Calculated properties

scandium carbide (Sc2C) (space group Cmcm, no. 63)
functional: r²SCAN
remark: elastically unstable
D_calc: 3.10 g cm⁻³